Simulation summary

r2SCAN on r2SCAN+rVV10 geometries gives a free-standing (-111) film of 5 cation layers cut from monoclinic (P21/c) ZrO2 (with 2 × (O replaced by NH) on each face per 44 Å² cell) (remark: not checked against measurements; sensitive to the arrangement of H) a vacuum-level difference ΔE_vac between the two sides (absolute value) of 0.00 eV.
r2SCAN on r2SCAN+rVV10 geometries gives an unsupported (100) nanosheet comprising 6 cationic layers of m-HfO₂ (P21/c) (substitutional NH on O sites, 2 per side per 27 Å² cell) (remark: not checked against measurements; sensitive to the arrangement of H) a vacuum-level difference ΔE_vac between the two sides (absolute value) of 0.00 eV.
r2SCAN+rVV10 gives a freestanding (110)-oriented Hf₀.₅Zr₀.₅O₂ thin film 8 cation layers thick, cut from the ferroelectric orthorhombic Pca2_1 phase (P ∥ c, alternating Hf/Zr planes, 1 HF(ads)/37 Å² on each face) (remark: not checked against measurements; sensitive to the arrangement of H) a vacuum-level difference ΔE_vac between the two sides (absolute value) of 0.00 eV and an ionization energy shift with respect to the bare film (referenced to the bulk band edge, average of both faces) of 1.44 eV.